Calculated properties

- monoclinic HfO2 (P21/c), Sr_{Hf} defect, net spin 2 μB at charge +2 and 1 μB at charge +1, in a metastable form at charge +1: DD-r2SCAN (remark: the host also self-traps holes; such values missed their lab check) vertical photoionization energy (hole release from charge +2) 2.41 eV